DFT results

According to transition-state theory on PBEsol, a single Ag adatom at a B step (with a triangular microfacet) of Hf(0001) (remark: the same calculation in r2SCAN+rVV10 missed its lab check on barriers) has a single-path rate of adatom descent at the step via the hopping mechanism at 25 °C of 2.0 s⁻¹, a single-path rate of adatom descent at the step via the hopping mechanism at 100 °C of 480 s⁻¹, a single-path rate of adatom descent at the step via the hopping mechanism at 250 °C of 250000 s⁻¹ and a single-path rate of adatom descent at the step via the hopping mechanism at 400 °C of 8e+06 s⁻¹.

At the transition-state theory on r2SCAN+rVV10 level, a single Pd adatom at a close-packed step of Ir(100) (remark: this method missed its lab check on barriers) shows a single-path rate of adatom descent at the step via the hopping mechanism at 25 °C of 1.2e-07 s⁻¹, a single-path rate of adatom descent at the step via the hopping mechanism at 100 °C of 0.00097 s⁻¹, a single-path rate of adatom descent at the step via the hopping mechanism at 250 °C of 27 s⁻¹ and a single-path rate of adatom descent at the step via the hopping mechanism at 400 °C of 7900 s⁻¹.

At the transition-state theory on RPBE with r2SCAN+rVV10's prefactor level, an isolated Au adatom at the B-type step (triangular microfacet) on Ag(111) (remark: the same calculation in r2SCAN+rVV10 missed its lab check on barriers) shows a single-path rate of adatom descent at the step via the hopping mechanism at 25 °C of 4.6e+07 s⁻¹, a single-path rate of adatom descent at the step via the hopping mechanism at 100 °C of 3.6e+08 s⁻¹, a single-path rate of adatom descent at the step via the hopping mechanism at 250 °C of 3.7e+09 s⁻¹ and a single-path rate of adatom descent at the step via the hopping mechanism at 400 °C of 1.4e+10 s⁻¹.

According to transition-state theory on PBEsol, a single Ag adatom at a close-packed step of V(110) (remark: the same calculation in r2SCAN+rVV10 missed its lab check on barriers) has a single-path rate of adatom descent at the step via the hopping mechanism at 25 °C of 17 s⁻¹, a single-path rate of adatom descent at the step via the hopping mechanism at 100 °C of 2800 s⁻¹, a single-path rate of adatom descent at the step via the hopping mechanism at 250 °C of 890000 s⁻¹ and a single-path rate of adatom descent at the step via the hopping mechanism at 400 °C of 2.2e+07 s⁻¹.

According to transition-state theory on RPBE with PBEsol's prefactor, a single Al adatom at an A step (with a square microfacet), with W in every second site of its edge, of Al(111) (remark: the same calculation in r2SCAN+rVV10 missed its lab check on barriers; the adatom is metastable, as it's lower once it enters or rearranges the surface; probably depends on the cell's size; the added element's arrangement is assumed; only a scale, as the barrier is under 3 kT) has a single-path rate of adatom descent at the step via the hopping mechanism at 25 °C of 2.1e+12 s⁻¹, a single-path rate of adatom descent at the step via the hopping mechanism at 100 °C of 2.3e+12 s⁻¹, a single-path rate of adatom descent at the step via the hopping mechanism at 250 °C of 2.5e+12 s⁻¹ and a single-path rate of adatom descent at the step via the hopping mechanism at 400 °C of 2.7e+12 s⁻¹.

According to transition-state theory on RPBE with PBEsol's prefactor, a single In adatom at a close-packed step of Nb(110) (remark: the same calculation in r2SCAN+rVV10 missed its lab check on barriers; the slab's magnetism may be an artefact) has a single-path rate of adatom descent at the step via the hopping mechanism at 25 °C of 18000 s⁻¹, a single-path rate of adatom descent at the step via the hopping mechanism at 100 °C of 730000 s⁻¹, a single-path rate of adatom descent at the step via the hopping mechanism at 250 °C of 5e+07 s⁻¹ and a single-path rate of adatom descent at the step via the hopping mechanism at 400 °C of 5.1e+08 s⁻¹.

According to transition-state theory on RPBE with r2SCAN+rVV10's prefactor, the In monomer at an A step (square microfacet) on Au(111) (remark: the same calculation in r2SCAN+rVV10 missed its lab check on barriers; only a scale, as the barrier is under 3 kT) has a single-path rate of adatom descent at the step via the hopping mechanism at 25 °C of 1e+11 s⁻¹, a single-path rate of adatom descent at the step via the hopping mechanism at 100 °C of 1.6e+11 s⁻¹, a single-path rate of adatom descent at the step via the hopping mechanism at 250 °C of 2.6e+11 s⁻¹ and a single-path rate of adatom descent at the step via the hopping mechanism at 400 °C of 3.4e+11 s⁻¹.

According to transition-state theory on PBEsol with r2SCAN+rVV10's prefactor, a single Zn adatom at a close-packed step of W(110) (remark: the same calculation in r2SCAN+rVV10 missed its lab check on barriers) has a single-path rate of adatom descent at the step via the hopping mechanism at 25 °C of 76000 s⁻¹, a single-path rate of adatom descent at the step via the hopping mechanism at 100 °C of 2.4e+06 s⁻¹, a single-path rate of adatom descent at the step via the hopping mechanism at 250 °C of 1.3e+08 s⁻¹ and a single-path rate of adatom descent at the step via the hopping mechanism at 400 °C of 1.1e+09 s⁻¹.

According to transition-state theory on r2SCAN+rVV10, a single Sn adatom at a close-packed step of Pt(100) (remark: this method missed its lab check on barriers; the program warned about an electronic state) has a single-path rate of adatom descent at the step via the hopping mechanism at 25 °C of 0.00015 s⁻¹, a single-path rate of adatom descent at the step via the hopping mechanism at 100 °C of 0.27 s⁻¹, a single-path rate of adatom descent at the step via the hopping mechanism at 250 °C of 1400 s⁻¹ and a single-path rate of adatom descent at the step via the hopping mechanism at 400 °C of 160000 s⁻¹.

According to transition-state theory on RPBE with PBEsol's prefactor, a single Fe adatom at an A step (with a square microfacet) of Pd(111) (remark: the same calculation in r2SCAN+rVV10 missed its lab check on barriers; the adatom is metastable, as it's lower once it enters or rearranges the surface; the slab's magnetism may be an artefact) has a single-path rate of adatom descent at the step via the hopping mechanism at 25 °C of 51 s⁻¹, a single-path rate of adatom descent at the step via the hopping mechanism at 100 °C of 7400 s⁻¹, a single-path rate of adatom descent at the step via the hopping mechanism at 250 °C of 2.2e+06 s⁻¹ and a single-path rate of adatom descent at the step via the hopping mechanism at 400 °C of 5e+07 s⁻¹.

At the transition-state theory on PBEsol with r2SCAN+rVV10's prefactor level, an isolated Mn adatom at the B-type step (triangular microfacet) on Re(0001) (remark: the same calculation in r2SCAN+rVV10 missed its lab check on barriers) shows a single-path rate of adatom descent at the step via the hopping mechanism at 25 °C of 56000 s⁻¹, a single-path rate of adatom descent at the step via the hopping mechanism at 100 °C of 1.7e+06 s⁻¹, a single-path rate of adatom descent at the step via the hopping mechanism at 250 °C of 8.2e+07 s⁻¹ and a single-path rate of adatom descent at the step via the hopping mechanism at 400 °C of 7.1e+08 s⁻¹.

At the transition-state theory on r2SCAN+rVV10 with PBEsol's prefactor level, a single W adatom at a close-packed step of Rh(100) (remark: this method missed its lab check on barriers; the adatom is metastable, as it's lower once it enters or rearranges the surface; the program warned about an electronic state; the slab's magnetism may be an artefact) shows a single-path rate of adatom descent at the step via the hopping mechanism at 25 °C of 9.5e-25 s⁻¹, a single-path rate of adatom descent at the step via the hopping mechanism at 100 °C of 2e-17 s⁻¹, a single-path rate of adatom descent at the step via the hopping mechanism at 250 °C of 4.3e-09 s⁻¹ and a single-path rate of adatom descent at the step via the hopping mechanism at 400 °C of 0.00018 s⁻¹.